Calculated properties

InGaZnO4 (amorphous, quench rate = 270 K/ps), In atom (bonded to 6 O at 2.06 to 2.52 Å), quenched structure 8, no defects
functional: LAK on r²SCAN geometries
remark: such values missed their lab check, which had only other elements; a learned potential made the glass
¹¹⁵In quadrupole coupling C_Q (eQV_zz/h): 218 MHz